First-principles data

[harmonic transition-state theory on optB88-vdW//rev-vdW-DF2] reaction Hf(N(CH3)2)3Cp(NH)* → Hf(N(CH3)2)2Cp(NH)* + N(CH3)2* on Hf/N-terminated HfN(100) (remark: the same calculation in rev-vdW-DF2 missed its lab check on barriers): log10(kf/s⁻¹) at 200 °C = 8.5, log10(kf/s⁻¹) at 300 °C = 9.3, log10(kf/s⁻¹) at 400 °C = 9.8, log10 of the reverse reaction rate per site in s⁻¹ at unit coverages and 300 °C = 4.2